{"compound": "OH-terminated amorphous HfO2 (6.7 OH nm⁻²)", "system": "H2O adsorbed on a full inhibitor layer of ethanethiol (bound by EtSH + OH* → C2H5S* + H2O; 3.3 per nm²), 1.19 nm² cell", "method": "transition-state theory on ωB97M-V//r²SCAN+rVV10", "remark": "r2SCAN+rVV10 missed its lab check on layers' densities and losses; one patch of a glass that a learned potential made; the reference surface relaxed to a lower form", "Arrhenius activation energy of molecular desorption (250 °C) [eV]": 0.61, "log10 of the rate constant of molecular desorption in s⁻¹ (150 °C)": 8.7, "log10 of the rate constant of molecular desorption in s⁻¹ (250 °C)": 10.1, "log10 of the rate constant of molecular desorption in s⁻¹ (350 °C)": 11.0, "log10 of the rate constant of molecular desorption in s⁻¹ (450 °C)": 11.7}